Computed values

ordered In0.5Al1.5O3 in No. 146
functional: GGA-PBE
remark: doubtful: it includes the strain energy of another functional's geometry
formation energy: -2.53 eV atom⁻¹

Ni2CoS4 in No. 141, Ag replacing Co (Ag_Co), 1 out of 4
functional: GGA-PBE
lattice constant a: 6.713 Å
c: 9.568 Å
average distance from the dopant site to its 4 nearest neighbors: 2.414 Å
per-atom volume change ΔV/V_0: 4.215 %

SiGe in Imm2, neutral Si vacancy (site 4 of 5), 50-atom cell, Ge-rich
functional: GGA-PBEsol
remark: doubtful: it includes the strain energy of another functional's geometry
defect formation energy: 3.27 eV

GeNiSi(1 1 0) surface in No. 216, 5.9 Å thick layer
functional: AM05
N(E) within ~0.2 eV of E_F: 0.557 states/eV per atom

Co3S4 in Fd-3m
functional: GGA-PBEsol
formation energy: -0.57 eV atom⁻¹
measured: formation enthalpy -359 kJ/mol (cubic, 298 K)

Sn2TiS5Se in No. 156, P replacing S (P_S) (site 2 of 5), 1 out of 20
functional: GGA-PBEsol
remark: doubtful: the moment doesn't fit the electron count, so bands are partly filled on this k-mesh
cell spin magnetic moment: 0.594 Bohr magnetons
largest local spin magnetic moment μ_spin: 0.115 Bohr magnetons

cuprite copper(I) oxide, N replacing O (N_O), 1 out of 8
functional: GGA-PBEsol
calculated energy separation between the highest filled and lowest empty states: 0.000 eV

GaCo3Fe2(1 1 0) surface in No. 123, 6.0 Å thick layer
functional: GGA-PBEsol
surface energy: 2.30 J m⁻²

NaC in I41/acd, (110) surface, 4.8 Å film
functional: PBE+D4
calculated energy band gap: 3.75 eV

RhNiAl2 in P4/mmm, (110) surface, 6.3 Å film
functional: GGA-PBE
average nearest-neighbor distance ⟨d_NN⟩: 2.504 Å
distance between the top and bottom atomic planes of the slab: 4.343 Å
separation of the closest pair of atoms: 2.426 Å

ZrTi2 in P-6m2, (11-20) surface, 9.4 Å film
functional: GGA-PBEsol
calculated energy band gap: 0.00 eV

ordered ZnSe0.5Te0.5(11-20) surface in No. 156, 4.2 Å thick layer
functional: HSE06@PBE
calculated E_g (direct): 3.506 eV
measured: bulk ZnSe0.5Te0.5 (alloy, F-43m): band gap 2.3 eV

Mo3NbS7Se in No. 156, Sb replacing S (Sb_S) (site 6 of 7), 1 out of 21
functional: LDA
remark: doubtful
N(E) within ~0.4 eV of E_F: 0.189 states/eV per atom

GaB5Sb3As3 in No. 8
functional: GGA-PBE
N(E) within ~0.4 eV of E_F: 0.076 states/eV per atom
energy of mixing ΔE_mix (reference states: GaB5As6 and GaB5Sb6, both in space group Cm): 64.22 meV atom⁻¹

KLi3Nb4O12 in R3
functional: MACE-MPA-0 (machine-learned potential)
transverse wave speed c_T in a polycrystalline solid: 2.794 km s⁻¹
Debye temperature from elastic wave velocities: 406.0 K

RhLaGe3(1 0 0) surface in No. 107, 8.9 Å thick layer
functional: r²SCAN
work function Φ: 4.14 eV